Computed values

We ran LAK on r2SCAN geometries on a Ga atom (bonded to 4 O at 1.80 to 1.84 Å) in gallium zinc oxide (amorphous, 1 Ga per 1 Zn) (defect-free, quenched sample 8) (remark: such values missed their lab check; a learned potential made the glass) and found that its quadrupole interaction constant C_Q of the ⁷¹Ga nucleus is -7.7 MHz.

We ran LAK on r2SCAN geometries on a Ga atom (with a share of the trapped electrons; neighbours O at 1.86, 1.91 and 1.95 Å; nearest metal Ga at 2.35 Å; 1.95 Å from the defect) at an O vacancy holding one H (charge -1; as H on metal; the missing O was bonded to 3 Ga; nearest metals Ga at 1.7 Å, Ga at 2.0 Å, Ga at 2.2 Å, Ga at 3.0 Å and Zn at 3.3 Å) in melt-quenched amorphous InGaZnO4 (quench rate 3 K/ps) (remark: such values missed their lab check; a learned potential made the glass; metals trap two of the electrons, and in HSE06 such forms are almost never as stable as charge +1) and found that its quadrupole interaction constant C_Q of the ⁷¹Ga nucleus is -36.2 MHz and its EFG tensor asymmetry is 0.34.

When a Ga atom (bonded to 4 O; 2.56 Å from the defect) at an O vacancy (charge +2; the missing O was bonded to 2 Ga and 1 Zn; nearest metals Zn at 2.1 Å, Ga at 2.4 Å, Ga at 2.6 Å, Ga at 2.9 Å and Ga at 3.2 Å) in gallium zinc oxide (amorphous, 5 Ga per 1 Zn) is calculated with LAK on r2SCAN geometries (remark: such values missed their lab check; a learned potential made the glass), the quadrupole interaction constant C_Q of the ⁷¹Ga nucleus is 25.0 MHz.

When a Ga atom (bonded to 5 O; 3.89 Å from the defect) at an O vacancy (charge 0; the missing O was bonded to 2 In and 1 Zn; nearest metals In at 1.9 Å, Zn at 2.3 Å, Zn at 2.6 Å, In at 2.7 Å and Zn at 3.2 Å) in non-crystalline In–Ga–Zn oxide with [In]:[Ga]:[Zn] = 2:1:2 is calculated with r²SCAN (remark: such values missed their lab check; a learned potential made the glass; it may ionize in a larger cell), the quadrupole interaction constant C_Q of the ⁷¹Ga nucleus is -18.3 MHz and the EFG tensor asymmetry is 0.21.

When a Ga atom (bonded to 4 O at 1.83 to 1.84 Å) in amorphous Ga-Zn oxide (Ga:Zn = 2:1) (defect-free, quenched sample 8) is calculated with LAK on r2SCAN geometries (remark: such values missed their lab check; a learned potential made the glass), the quadrupole interaction constant C_Q of the ⁷¹Ga nucleus is -5.3 MHz.

When a Ga atom (bonded to 4 O; 2.89 Å from the defect) at interstitial H (charge +1; as a hydroxyl; nearest metals Zn at 2.3 Å, Ga at 2.6 Å, In at 2.6 Å, In at 2.7 Å and Ga at 2.9 Å) in non-crystalline In–Ga–Zn oxide with [In]:[Ga]:[Zn] = 2:3:1 is calculated with LAK on r2SCAN geometries (remark: such values missed their lab check; a learned potential made the glass; the sign means little, as η is near 1), the quadrupole interaction constant C_Q of the ⁷¹Ga nucleus is 18.0 MHz.

When a Ga atom (bonded to 4 O at 1.80 to 1.88 Å) in non-crystalline In–Ga–Zn oxide with [In]:[Ga]:[Zn] = 1:4:1 (defect-free, quenched sample 6) is calculated with r2SCAN with semicore states (remark: such values missed their lab check; a learned potential made the glass), the quadrupole interaction constant C_Q of the ⁷¹Ga nucleus is -19.7 MHz.

When a Ga atom (with a share of the trapped electrons; neighbours O at 1.88, 1.90 and 1.94 Å; nearest metal Zn at 2.53 Å; 1.61 Å from the defect) at an O vacancy (charge 0; the missing O was bonded to 1 Ga and 3 Zn; nearest metals Ga at 1.6 Å, Zn at 1.6 Å, Zn at 2.1 Å, Zn at 2.4 Å and Ga at 3.4 Å) in amorphous In-Ga-Zn oxide (In:Ga:Zn = 1:3:6) is calculated with r²SCAN (remark: such values missed their lab check; a learned potential made the glass), the quadrupole interaction constant C_Q of the ⁷¹Ga nucleus is -11.2 MHz and the EFG tensor asymmetry is 0.38.

We ran LAK on r2SCAN geometries on a Ga atom (bonded to 4 O at 1.80 to 1.92 Å) in amorphous form of Ga2O3 (defect-free, quenched sample 5) (remark: such values missed their lab check; a learned potential made the glass) and found that its quadrupole interaction constant C_Q of the ⁷¹Ga nucleus is 27.7 MHz.

When a Ga atom (bonded to 4 O; 3.51 Å from the defect) at an O vacancy with one H 2.3 Å away (charge -1; as H on metal; the missing O was bonded to 1 In and 3 Ga; the metals nearest to the vacant site are Ga at 1.6 Å, Ga at 1.7 Å, Ga at 2.3 Å, In at 2.7 Å and Ga at 3.3 Å) in amorphous In-Ga oxide (In:Ga = 1:2) is calculated with r²SCAN (remark: such values missed their lab check; a learned potential made the glass; metals trap two of the electrons, and in HSE06 such forms are almost never as stable as charge +1), the quadrupole interaction constant C_Q of the ⁷¹Ga nucleus is 26.1 MHz and the EFG tensor asymmetry is 0.52.

When a Ga atom (bonded to 4 O; 3.78 Å from the defect) at an O vacancy (charge 0; the missing O was bonded to 1 In and 2 Ga; nearest metals Ga at 1.5 Å, In at 1.8 Å, Ga at 2.3 Å, Ga at 3.2 Å and Ga at 3.4 Å) in indium gallium oxide (amorphous, 1 In per 5 Ga) is calculated with LAK on r2SCAN geometries (remark: such values missed their lab check; a learned potential made the glass), the quadrupole interaction constant C_Q of the ⁷¹Ga nucleus is -21.3 MHz.

We ran LAK on r2SCAN geometries on a Ga atom (bonded to 4 O; 3.37 Å from the defect) at interstitial H (charge -1; as H on metal; nearest metals Ga at 1.6 Å, In at 2.5 Å, In at 2.8 Å, In at 3.0 Å and Ga at 3.2 Å) in indium gallium oxide (amorphous, 2 In per 1 Ga) (remark: such values missed their lab check; a learned potential made the glass; usually not the lowest form at this charge) and found that its quadrupole interaction constant C_Q of the ⁷¹Ga nucleus is 27.6 MHz.

We ran HSE06 on r2SCAN geometries on a Ga atom (bonded to 4 O; 3.70 Å from the defect) at an O vacancy holding two H (charge +2; as one H on metal and a hydroxyl; the missing O was bonded to 2 In and 2 Ga; nearest metals Ga at 1.8 Å, In at 2.4 Å, Ga at 2.4 Å, In at 2.4 Å and Ga at 3.4 Å) in indium gallium oxide (amorphous, 3 In per 1 Ga) (remark: such values missed their lab check; a learned potential made the glass) and found that its quadrupole interaction constant C_Q of the ⁷¹Ga nucleus is -12.9 MHz.

We ran LAK on r2SCAN geometries on a Ga atom (bonded to 4 O; 2.98 Å from the defect) at interstitial H (charge -1; as H on metal; nearest metals Zn at 1.6 Å, Ga at 1.9 Å, Ga at 3.0 Å, Ga at 3.1 Å and Ga at 3.2 Å) in amorphous In-Ga-Zn oxide (In:Ga:Zn = 1:2:1) (remark: such values missed their lab check; a learned potential made the glass; usually not the lowest form at this charge) and found that its quadrupole interaction constant C_Q of the ⁷¹Ga nucleus is 17.9 MHz.

We ran LAK on r2SCAN geometries on a Ga atom (bonded to 4 O; 3.16 Å from the defect) at interstitial H (charge +1; as a hydroxyl; nearest metals Zn at 2.4 Å, In at 2.6 Å, Zn at 2.8 Å, Ga at 3.2 Å and Ga at 3.4 Å) in non-crystalline In–Ga–Zn oxide with [In]:[Ga]:[Zn] = 3:2:1 (remark: such values missed their lab check; a learned potential made the glass) and found that its quadrupole interaction constant C_Q of the ⁷¹Ga nucleus is 14.9 MHz.

When a Ga atom (bonded to 4 O; 3.80 Å from the defect) at interstitial H (charge -1; as a hydroxyl; nearest metals Zn at 2.5 Å, Ga at 2.5 Å, Zn at 2.6 Å, Zn at 2.7 Å and Zn at 3.0 Å) in gallium zinc oxide (amorphous, 1 Ga per 2 Zn) is calculated with LAK on r2SCAN geometries (remark: such values missed their lab check; a learned potential made the glass; metals trap two of the electrons, and in HSE06 such forms are almost never as stable as charge +1; includes a lasting rearrangement of the glass), the quadrupole interaction constant C_Q of the ⁷¹Ga nucleus is 16.2 MHz.

When a Ga atom (bonded to 4 O; 3.95 Å from the defect) at an O vacancy holding two H (charge +2; as one H on metal and a hydroxyl; the missing O was bonded to 1 In and 2 Zn; nearest metals Zn at 1.9 Å, Zn at 2.0 Å, In at 2.1 Å, In at 3.3 Å and Ga at 3.4 Å) in non-crystalline In–Ga–Zn oxide with [In]:[Ga]:[Zn] = 3:1:2 is calculated with r²SCAN (remark: such values missed their lab check; a learned potential made the glass), the quadrupole interaction constant C_Q of the ⁷¹Ga nucleus is 14.4 MHz and the EFG tensor asymmetry is 0.88.